rigid-ion Morse (force field) gives Cu2O in Pn-3m ((110) in-plane biaxial strain of +1.6%) a lowest optical phonon at the zone centre (negative if imaginary) of -29.79 cm⁻¹.
GGA-PBEsol gives BrCs3I2 in P4/mmm ((001) in-plane biaxial strain of +1%) a lowest optical phonon at the zone centre (negative if imaginary) of 24.79 cm⁻¹.
AM05 gives ordered AlP0.75As0.25 in P-4m2 a lowest optical phonon at the zone centre (negative if imaginary) of 93.75 cm⁻¹.
PET-MAD-S 1.6 (machine-learned potential) predicts that Al12NbTa2W in Pmmm has a lowest optical phonon at the zone centre (negative if imaginary) of 103.1 cm⁻¹.
PET-OMat-S (machine-learned potential) predicts that a nanosheet of I6SbSc has a lowest optical phonon at the zone centre (negative if imaginary) of 30.29 cm⁻¹.
r2SCAN meta-GGA gives Mg3P2 in Pn-3m (+1.5% biaxial strain in the (111) plane) a lowest optical phonon at the zone centre (negative if imaginary) of 41.89 cm⁻¹.
PET-OMAD-S (machine-learned potential) predicts that a nanosheet of GeSe (isotropic in-plane strain of +1.5%) has a lowest optical phonon at the zone centre (negative if imaginary) of 73.68 cm⁻¹.
PET-MAD-S 1.6 (machine-learned potential) gives CdF4Sr in P4/mmm a lowest optical phonon at the zone centre (negative if imaginary) of 113.9 cm⁻¹.
PBE+SOC predicts that rutile O2Sn (strained +2.25% in shear between [100] and [001]) has a lowest optical phonon at the zone centre (negative if imaginary) of 109.1 cm⁻¹.
rSCAN predicts that hexagonal diamond (C) has a lowest optical phonon at the zone centre (negative if imaginary) of 542.9 cm⁻¹.
GGA-PBE predicts that KLiNbO6Ta in C2 has a lowest optical phonon at the zone centre (negative if imaginary) of 60.71 cm⁻¹.
vdW-DF-cx gives GeIr2Mg in Fm-3m a lowest optical phonon at the zone centre (negative if imaginary) of 141.0 cm⁻¹.
GGA-PBEsol gives Li3Cl2F in I4/mmm a lowest optical phonon at the zone centre (negative if imaginary) of -223.5 cm⁻¹, a mean electronic relative permittivity of 2.735 and a long-wavelength refractive index (mean over directions) of 1.654.
GFN1-xTB (tight binding) gives a sheet of ZrS2 a lowest optical phonon at the zone centre (negative if imaginary) of 164.1 cm⁻¹.
PET-MAD-S 1.6 (machine-learned potential) predicts that alpha-Ta2C in P-3m1 (-0.5% biaxial strain in the (0001) plane) has a lowest optical phonon at the zone centre (negative if imaginary) of 110.9 cm⁻¹.
GGA-PBEsol gives AsGaIn3N3 in P3m1 (strained +3% in shear between [0001] and [11-20]) a lowest optical phonon at the zone centre (negative if imaginary) of 22.30 cm⁻¹.
GGA-PBEsol predicts that CdMgO4Zn2 in Pm has a lowest optical phonon at the zone centre (negative if imaginary) of 64.08 cm⁻¹.
GGA-PBEsol gives CuLiS in F-43m a lowest optical phonon at the zone centre (negative if imaginary) of 168.2 cm⁻¹.
GGA-PBE gives CdZn2Se3 in P3m1 a lowest optical phonon at the zone centre (negative if imaginary) of 25.79 cm⁻¹.
MACE-MPA-0+D3(BJ) (machine-learned potential) gives Te-I (+1.5% strain along [11-20], no Poisson relaxation) (remark: doubtful: it relaxed to a cell whose proportions differ from the given one's by over 8%) a lowest optical phonon at the zone centre (negative if imaginary) of 61.75 cm⁻¹.
PET-MAD-S 1.6 (machine-learned potential) gives a nanosheet of InTe a lowest optical phonon at the zone centre (negative if imaginary) of 28.07 cm⁻¹.
GGA-PBE predicts that Al2GaInP4 in P-4m2 has a lowest optical phonon at the zone centre (negative if imaginary) of 70.67 cm⁻¹, a mean electronic relative permittivity of 9.411 and a long-wavelength refractive index (mean over directions) of 3.068.
GFN1-xTB (tight binding) gives ordered Ge0.25Si0.75 in Pmn21 ((010) in-plane biaxial strain of +1.5%) a lowest optical phonon at the zone centre (negative if imaginary) of 83.91 cm⁻¹.
MACE-MPA-0 (machine-learned potential) predicts that In2AlAs3 in I-4m2 (-3% uniaxial strain along [110]) has a lowest optical phonon at the zone centre (negative if imaginary) of 54.42 cm⁻¹.